transition-state theory on r²SCAN+rVV10 with PBEsol's prefactor run on lone Mo adatom at a square-microfaceted A step on Ru(0001) (remark: this method missed its lab check on barriers; the slab's magnetism may be an artefact) finished: rate per path of descending the step by a hop (25 °C) = 9.5e-06 s⁻¹, rate per path of descending the step by a hop (100 °C) = 0.030 s⁻¹, rate per path of descending the step by a hop (250 °C) = 300 s⁻¹, rate per path of descending the step by a hop (400 °C) = 48000 s⁻¹
r²SCAN+rVV10 run on H/Si(111) (1 ML, one H on each top Si), O atom (in C5H3F6O2; bonded to C, and to Si of the surface; accepting an H bond from O) of reacted hexafluoroacetylacetone (enol) (turned into C5H3F6O2 (with H from the slab, on Si)), adsorbed at a surface density of 0.87 × 10¹⁴ per cm² (remark: other products may be lower) finished: bond length O-C = 1.43 Å, bond length O-Si (to the surface) = 1.69 Å, hydrogen-bond length from H to its acceptor (accepted from O) = 1.90 Å, height above the adsorbate-free surface's top heavy atom = 1.7 Å
LAK on r²SCAN geometries run on amorphous InGaZnO4, O atom (bonded to 3 In and 1 Ga; 2.80 Å from the defect) at interstitial H (charge -1; as H on metal; nearest metals In at 1.7 Å, Ga at 1.9 Å, Ga at 2.9 Å, In at 3.4 Å and In at 3.5 Å) (remark: such values missed their lab check; a learned potential made the glass; usually not the lowest form at this charge) finished: quadrupole coupling C_Q of ¹⁷O = -2.62 MHz
optB88-vdW//rev-vdW-DF2 run on the reaction CN* → C* + N* on Al/Co-terminated CoAl(110) (remark: the same calculation in rev-vdW-DF2 missed its lab check) finished: activation barrier from the adsorbed reactant = 1.95 eV
PBEsol on r²SCAN+rVV10 geometries run on Mg substituting for Ga paired with O substituting for N at the 180° domain wall on (10-10) in wurtzite GaN, m-plane IDB*, defect in the 0 charge state at (0.333, 0.667, 0) + (-0.333, 0.333, 0), nonpolar parent setting, areal density 1/(99 Å²) (remark: not checked against measurements) finished: binding energy to the wall (positive if they attract) = 0.285 eV, size of its energy difference between the two domains = 0.000 eV
ωB97M-V with measured sublimation enthalpies and rev-vdW-DF2's formation energy of the solid run on reaction WF6(g) + 7/2 SiH4(g) → WSi2(s) + 3/2 SiF4(g) + 7 H2(g) (remark: this method missed its lab check) finished: reaction enthalpy at 298 K = -7.54 eV
DFT (r2SCAN) run on amorphous oxide with a metal composition of In:Ga:Zn = 2:2:1, Zn atom (bonded to 4 O; 3.17 Å from the defect) at interstitial H (charge +1; as a hydroxyl; nearest metals Ga at 2.3 Å, Ga at 2.5 Å, Zn at 2.6 Å, In at 2.7 Å and Zn at 3.2 Å) (remark: such values missed their lab check; a learned potential made the glass) finished: quadrupole coupling C_Q of ⁶⁷Zn = 15.3 MHz, field-gradient asymmetry η = 0.17
RPBE//rev-vdW-DF2 run on Ta((CH3)3CN)(N(CH3)2)(NH3) adsorbed on N-terminated ε-TaN(10-11) (remark: the same calculation in rev-vdW-DF2 missed its lab check) finished: formation energy (against Ta(s), CH4(g), NH3(g) and H2(g)) = 3.90 eV
r²SCAN+rVV10 run on α-cristobalite SiO2(101) slab with 4.9 Si-bound CH3 per nm² of surface, Cl atom (bonded to Al; one of 3 alike) of intact adsorbed AlCl3, adsorbed at a surface density of 0.61 × 10¹⁴ per cm² finished: bond length Cl-Al = 2.11 Å, height above the adsorbate-free surface's top heavy atom = 1.1 Å
harmonic transition-state theory on optB88-vdW//rev-vdW-DF2 run on the reaction C2H5* → CH3CH* + H* on Si-terminated TiSi(210) (axes b < c < a) (remark: the same calculation in rev-vdW-DF2 missed its lab check on barriers; the barrier may be too low, as DFT didn't follow the whole path) finished: log10 of the forward rate constant in s⁻¹ (200 °C) = 6.0, log10 of the forward rate constant in s⁻¹ (300 °C) = 7.1, log10 of the forward rate constant in s⁻¹ (400 °C) = 7.9, log10 of the backward rate constant in s⁻¹ (300 °C, per site at unit coverages) = 5.0
DFT-PBEsol run on 8-formula-unit BaTiO3 perovskite supercell with 5 Zr substituted for Ti, single SQS realization in space group Pm, no external stress, a ≤ b ≤ c in the pseudocubic frame (remark: not checked against measurements; functionals give different space groups; the cell is polar, so this may be a frozen ferroelectric's response; includes local shifts around the defects) finished: ionic polarization from formal charges = 11.1 μC/cm²
LC-ωPBE-D3(BJ)/SMD//B3LYP-D4 run on aqueous cleavage of the Si-O bond of Si(C(CH3)3)(OH)2-OSiH3 (a cluster model of a low-k film or a silane's monolayer) by F⁻, extra explicit waters: 3, etchant: 1 M, mechanism: associative (remark: this method missed its lab check) finished: Gibbs energy of the reactant complex relative to the separated reactants (25 °C) = 24.9 kJ/mol, Gibbs energy of the first transition state relative to the separated reactants (Si-F forms, 25 °C) = 78.5 kJ/mol, Gibbs energy of the intermediate relative to the separated reactants (adduct, 25 °C) = 59.9 kJ/mol, Gibbs energy of the second transition state relative to the separated reactants (Si-O breaks, 25 °C) = 96.8 kJ/mol, Gibbs energy of the product complex relative to the separated reactants (25 °C) = 45.2 kJ/mol
PBE0-D3(BJ)//ωB97X-D3(BJ) run on gaseous MgMe(NH2), name: amido(methyl)magnesium (remark: not checked against measurements) finished: vertical ionization energy = 8.50 eV, adiabatic ionization energy = 8.28 eV
scalar-relativistic r²SCAN run on H + Cs system (two neutral atoms in free space), μ < 0 if Cs is δ−, lowest-energy electronic solution found finished: dipole moment (2 Å apart) = 5.36 D
DFT-PBEsol run on TiO2 in the rutile structure with Al on 2 of the Ti sites and 1 O site left vacant in 8 formula units, (110) layer lattice-matched by strain to SnO2, lowest in energy of the arrangements tried, space group P1, parent rutile cell axes with a ≤ b, single domain under constant strain at 0 K (remark: the same calculation in r2SCAN+rVV10 missed its lab check; the cell is polar, so this may be a frozen ferroelectric's response; undoped rutile TiO2 comes out much too soft) finished: lowest principal static permittivity = 31.8, middle principal static permittivity = 45.9, highest principal static permittivity = 58.5
ωB97M-V//ωB97X-D3(BJ) run on the gas-phase dissociation Sn(nBu)Cl3⁻ → SnCl3 + nBu⁻ (remark: not checked against measurements) finished: dissociation energy at 0 K = 4.61 eV
transition-state theory on optB88-vdW//r²SCAN+rVV10 run on bare Cu(111), reaction Hf(NO3)4 → HfN4O12* (with its ring open) at a full inhibitor layer of acetic acid (bound by AcOH → C2H3O2* + ½ H2; 6.7 per nm²), 1.48 nm² cell, gas at 10 Pa (remark: not checked against measurements; an unconfirmed saddle; the inhibitors move aside, over an unknown barrier; the product can fall back, so it assumes a further step that takes 1 s; with estimated vibrations) finished: log10 of the net rate per site in s⁻¹, ignoring competing reactions (150 °C) = -4.6, log10 of the net rate per site in s⁻¹, ignoring competing reactions (250 °C) = -4.4, log10 of the net rate per site in s⁻¹, ignoring competing reactions (350 °C) = -5.7
a collision-limit estimate on PBE0-D3(BJ) run on gas-phase reaction ZnMe(vinyl) → ZnMe + vinyl (remark: not checked against measurements) finished: log10 of an upper bound on the high-pressure rate constant in s⁻¹ (200 °C) = -17.7, log10 of an upper bound on the high-pressure rate constant in s⁻¹ (300 °C) = -11.5, log10 of an upper bound on the high-pressure rate constant in s⁻¹ (400 °C) = -7.1
transition-state theory on r²SCAN+rVV10 run on amorphous Si3N4 surface with 4.3 NH2 nm⁻² and 4.3 NH nm⁻², reaction Ru(dmbd)(CO)3 → Ru(dmbd)(CO)2* + CO (Ru(dmbd)(CO)3 = tricarbonyl(2,3-dimethylbutadiene)ruthenium) at a full inhibitor layer of acetylacetone (enol) (bound by Hacac + NH2* → C5H7O2* + NH3; 3.4 per nm²), less one molecule per cell,, supercell area 1.16 nm², p_gas = 10 Pa (remark: not checked against measurements; a higher saddle may lie on the way; a spectator ligand has slipped on or left its metal; from a constrained structure, not a true saddle; its edge-sharing tetrahedra may be unusually reactive; one patch of a glass that a learned potential made; the constraint may raise the top; the slab has a lower form; the true top may be higher; with estimated vibrations) finished: log10 of the net rate per site in s⁻¹, ignoring competing reactions (150 °C) = -36.2, log10 of the net rate per site in s⁻¹, ignoring competing reactions (250 °C) = -29.4, log10 of the net rate per site in s⁻¹, ignoring competing reactions (350 °C) = -24.7
scalar-relativistic MP2 run on Na + S system (two neutral atoms in free space), lowest-energy electronic solution found, head-on encounter, energy as E_CM (remark: not checked against measurements) finished: distance of closest approach (at 1000 eV) = 0.3727 Å, distance of closest approach (at 3000 eV) = 0.2286 Å
DFT (r2SCAN) run on rutile germanium(IV) oxide, Ga-vacancy pair (GaGe–VO), charge +1, atom: Ge with 5 O at 1.77 to 1.88 Å, 2.1 Å from the defect finished: Bader charge of Ge (ground state) = 2.50 e, change in the Bader charge of Ge (from the perfect crystal) = -0.08 e
rev-vdW-DF2 run on Ni(EtCp)2 adsorbed on Ni/Si-terminated NiSi(111) precovered with 2.6 Si per nm², 1.54 nm² cell (remark: this method missed its lab check on clean surfaces) finished: adsorption energy (negative if bound) = -1.88 eV, change in adsorption energy from the clean surface (positive if weaker) = 0.27 eV
rev-vdW-DF2 run on adsorbed MoO2I on Mo(110) (remark: this method missed its lab check on binding energies; a bond is so stretched that an adsorbate may be little more than its pieces; some starts fell apart, so it may be short-lived) finished: harmonic free energy of adsorption at 10 Pa (200 °C) = -4.79 eV, harmonic free energy of adsorption at 10 Pa (300 °C) = -4.48 eV, harmonic free energy of adsorption at 10 Pa (400 °C) = -4.18 eV
r²SCAN+rVV10 run on adsorbed Ir5 cluster on otherwise adsorbate-free wurtzite ZnO(10-10) (remark: this method missed its lab check; reactions weren't searched for, so a lower one may exist) finished: energy of a form that breaks surface bonds, relative to the lowest intact form = -0.95 eV